Calculated properties

dehydrated a-SiO₂ (1.4 free OH nm⁻², strained and exposed Si), reaction O-H* + AsH3 → O-AsH2* + H2, 1.45 nm² cell, gas at 10 Pa by transition-state theory on optB88-vdW//r²SCAN+rVV10 (remark: r2SCAN+rVV10 missed its lab check on sticking probabilities; one patch of a glass that a learned potential made; the slab has a lower form; with estimated vibrations) -> log10 of the rate constant of the reaction from the adsorbed state in s⁻¹ (250 °C) -9.0
amorphous In-Ga-Zn-O (In:Ga:Zn = 1:3:6), O atom (bonded to 1 In and 3 Zn; to 2 In and 2 Zn without the defect; 3.64 Å from the defect) at interstitial H (charge -1; as a hydroxyl; nearest metals Zn at 2.4 Å, Zn at 2.5 Å, Zn at 2.6 Å, Ga at 2.6 Å and Zn at 3.0 Å) by r2SCAN (remark: not checked against measurements; a learned potential made the glass; metals trap two of the electrons, and in HSE06 such forms are almost never as stable as charge +1; includes a lasting rearrangement of the glass; without the cell's charged background, about 0.2 eV higher per unit of positive charge; with the core hole its sign may differ) -> initial-state O 1s binding-energy shift (relative to its element's mean in the defect-free film) -0.36 eV, initial-state O 1s binding-energy shift (relative to the same atom without the defect) -0.19 eV
niobium-doped 2H-MoSe₂ (P63/mmc) at a doping concentration of 2.0×10²¹ cm⁻³ (12.5% of Mo sites), bulk layered crystal, periodic array of neutral dopants, at the undoped r2SCAN+rVV10 lattice, no spin-orbit coupling by TASK on r²SCAN+rVV10 geometries (remark: the same calculation in HSE06 missed its lab check) -> optical effective mass (undoped host with as many holes in rigid bands) 1.01 m_e, unscreened plasma energy (undoped host with as many holes in rigid bands) 1.66 eV
O-covered Ge(100) at 0.8 O atoms/nm², starting from the clean p(2×2) buckled-dimer surface, 1.28 nm² cell by r²SCAN+rVV10 (remark: a rebuilt layer, which a real surface needn't reach; this method missed its lab check on level shifts) -> highest occupied level of the slab (relative to vacuum) -5.01 eV, lowest unoccupied level of the slab (relative to vacuum) -4.51 eV
charge-compensated Ba-doped tetragonal HfO₂ (P42/nmc) with Ba on 3.12% of cation sites and vacancies on 1.56% of O sites, stress-free, one quasi-random Hf31BaO63 cell by HSE06 on r²SCAN+rVV10 geometries (remark: not checked against measurements; the tetragonal cell is distorted, and is tetragonal only on average) -> highest filled level relative to the polar Pca21 phase's (aligned at the anions) -0.04 eV, lowest empty level relative to the polar Pca21 phase's (aligned at the anions) 0.38 eV
gaseous As(OH), name: hydroxoarsenic by B2GP-PLYP-D3(BJ)//ωB97X-D3(BJ) (remark: not checked against measurements) -> vertical ionization energy 8.50 eV, adiabatic ionization energy 8.36 eV, vertical electron affinity 0.60 eV, adiabatic electron affinity 0.73 eV, anion vertical detachment energy 0.80 eV
pristine Cu(111), reaction HfCp(NMe2)3 → Hf(C5H5)(NMe2)2* + NMe2* (HfCp(NMe2)3 = (cyclopentadienyl)tris(dimethylamido)hafnium) at a full inhibitor layer of hexafluoroacetylacetone (enol) (bound by Hhfac → C5HO2F6* + ½ H2; 2.7 per nm²), 1.48 nm² cell, gas at 10 Pa by transition-state theory on rev-vdW-DF2//r²SCAN+rVV10 (remark: not checked against measurements; from a constrained structure, not a true saddle; the final products' energy is unknown; the inhibitors move aside, over an unknown barrier; with estimated vibrations) -> log10 of the net rate per site in s⁻¹, ignoring competing reactions (150 °C) -34.6, log10 of the net rate per site in s⁻¹, ignoring competing reactions (250 °C) -29.1, log10 of the net rate per site in s⁻¹, ignoring competing reactions (350 °C) -25.3
Al(CH₃CH(CH₂)CH₃)2(acac)* → Al(CH₃CH(CH₂)CH₃)(acac)* + CH₃CH(CH₂)CH₃* on the Al/Co-terminated CoAl(110) surface, acac: acetylacetonate by harmonic transition-state theory on RPBE//rev-vdW-DF2 (remark: the program warned about an electronic state; an earlier saddle may be higher) -> log10 of the backward rate constant in s⁻¹ (300 °C, per site at unit coverages) -3.6, log10 of the reaction probability per collision from the gas (300 °C) -24.6